DFT results

Task: estimate the GFN1-xTB (tight binding) result for w-BN.
Answer: structural energy difference relative to the P63/mmc form -92.73 meV/atom

Q: What does hybrid DFT (HSE06) give for V2AlC (R-3m) (remark: doubtful: it includes the strain energy of another functional's geometry)?
A: The structural energy difference relative to the P63/mmc form is 109.6 meV/atom.